First-principles data

We ran GGA-PBEsol on Ce2S2Cl5 (Cmmm, no. 65) and found that its density is 2.866 g/cm³, its mean distance to the nearest neighbour is 2.680 Å, its lattice constant a is 8.398 Å, its lattice constant b is 13.71 Å, its lattice constant c is 5.253 Å and its mean distance from the S site to its 2 nearest neighbours is 2.629 Å.